Simulation summary

HSE06 (relaxed in HSE06) predicts that a substitutional nitrogen impurity (N_O) in an amorphous oxide of In and Zn in the atomic ratio 1:2 (Fermi level at the conduction band minimum, against ½N2 and ½O2) (remark: a learned potential made the glass; not checked against measurements, and a related check on crystals missed) has a SD of E_form over sites (charge state +1) of 0.43 eV.